First-principles data

Formula & System & Method & Remark & Combined formation (lowest) and long-range migration energy, E_f + E_b, in the +1 charge state [eV] \\
\hline
H interstitial in 3:1:2 (In:W:Zn) amorphous In-W-Zn oxide & 155-atom supercell, sample 5, E_F at the CBM, referenced to ½H₂ & HSE06 & a learned potential made the glass; the activation energy is too high, to judge by measurements on In-Ga-Zn oxides & 0.68 \\
H interstitial in amorphous In-Mg-O (In:Mg = 5:1) & 145-atom supercell, sample 6, E_F at the CBM, referenced to ½H₂ & HSE06 & a learned potential made the glass; the activation energy is too high, to judge by measurements on In-Ga-Zn oxides & -0.14 \\